Calculated properties

Crystal & System & Theory & Result \\
\hline
polar orthorhombic (Pca21) Hf0.5Zr0.5O2 with Y on 3.12% of the cation sites and F on 1.56% of the anion sites & stress-free, one quasi-random Zr16Hf15YO63F cell & r²SCAN+rVV10 & average AIM (Bader) charge of Y 2.26 e; average AIM (Bader) charge of Hf 2.73 e; average AIM (Bader) charge of Zr 2.69 e; average AIM (Bader) charge of O -1.36 e; average AIM (Bader) charge of F -0.82 e \\
antipolar o-HfO2 (Pbca) with 6.25% Y cation substitution compensated by 1.56% vacancies on the O sublattice & clamped to the polar phase's (111) plane at +1% biaxial strain, in its own lowest orientation, one quasi-random Hf30Y2O63 cell & r²SCAN+rVV10 & average AIM (Bader) charge of Y 2.26 e; average AIM (Bader) charge of Hf 2.73 e; average AIM (Bader) charge of O -1.37 e \\
monoclinic (P21/c) Hf0.5Zr0.5O2 with Y on 9.38% of the cation sites and V on 9.38% of the cation sites & stress-free, one quasi-random Hf13Zr13Y3V3O64 cell & r²SCAN+rVV10 & average AIM (Bader) charge of Y 2.23 e; average AIM (Bader) charge of Hf 2.72 e; average AIM (Bader) charge of Zr 2.68 e; average AIM (Bader) charge of V 2.36 e; average AIM (Bader) charge of O -1.31 e \\